* the gas-phase reaction ZrCl3(O2CH) → ZrHCl3 + CO2: PBE0-D3(BJ) (remark: not checked against measurements; the saddle lies below the separated products) HTS − H_reactants at 298 K, single step 168.2 kJ/mol, one-step entropy change on activation at 298 K and 1 bar -3 J/(mol K)
* gas-phase reaction SiCl3(NiPr2) → SiCl3(NHiPr) + propene: r2SCAN-D4//PBE0-D3(BJ) (remark: not checked against measurements) HTS − H_reactants at 298 K, single step 250.3 kJ/mol
* gas-phase reaction BiH2(NEt2) → BiH2(NHEt) + C2H4: r2SCAN-D4//PBE0-D3(BJ) (remark: not checked against measurements) HTS − H_reactants at 298 K, single step 217.4 kJ/mol
* gas-phase reaction As(OiPr)3 + NH3 → As(NH2)(OiPr)2 + iPrOH: ωB97M-V//PBE0-D3(BJ) (remark: not checked against measurements; the barrier from the reactants' complex may be much higher) apparent enthalpy barrier of the single step at 298 K, relative to infinitely separated reactants 103.9 kJ/mol, single-step activation free energy from separated reactants at 298 K and 1 bar 151 kJ/mol, single-step activation free energy from separated reactants at 500 K and 1 bar 183 kJ/mol, single-step activation free energy from separated reactants at 700 K and 1 bar 215 kJ/mol
* gas-phase reaction Al(dmap)(CH3)2 → Al(CH3N(CH2)CH2CH(CH3)O)(CH3) + CH4, dmap: 1-dimethylamino-2-propoxide: optB88-vdW//PBE0-D3(BJ) (remark: the same calculation in ωB97M-V missed its lab check on main-group barriers) transition-state enthalpy relative to reactants at 298 K, one step 223.0 kJ/mol
* reaction BCl3(g) + SiH4(g) → BCl2SiH3(g) + HCl(g): CCSD(T)//ωB97X-D3(BJ) (remark: not checked against measurements) ΔH‡(298 K) relative to separated reactants on the singlet surface 188.7 kJ/mol
* the gas-phase reaction GeMe3(NHiPr) → GeHMe3 + HN=CMe2: r2SCAN-D4//PBE0-D3(BJ) (remark: not checked against measurements) HTS − H_reactants at 298 K, single step 273.7 kJ/mol
* gas-phase reaction GaMe2(NHiPr) → GaHMe2 + HN=CMe2: PBE0-D3(BJ) (remark: not checked against measurements; the saddle lies below the separated products) HTS − H_reactants at 298 K, single step 133.4 kJ/mol, one-step entropy change on activation at 298 K and 1 bar -13 J/(mol K)